DFT results

Compound	Symmetry	Case	Theory	Longitudinal modulus, as AMSET was given it [GPa]
Sc4C3 (scandium carbide)	I-43d, cubic	temperature: 300, bands: hse06, carriers: electrons, doping: 19	strained cells' stresses (r2SCAN+rVV10)	221